First-principles data

## Ga$_4$In$_2$P$_5$As in P3m1, gallium-site lead (site 2 of 4), 1 in 16
HSE06 results
remark: doubtful: it includes the strain energy of another functional's geometry
ΔE$_{sub}$: 2.2 eV

## (11$\bar{2}$0) CuSmSi surface in P6$_3$/mmc, 4.1 Å film
LDA+U results
electronic density of states near the Fermi level (within about 0.2 eV): 1.071 states/eV per atom
spin polarization near the Fermi level: -8.11 %
largest local spin magnetic moment μ$_{spin}$: 5.857 Bohr magnetons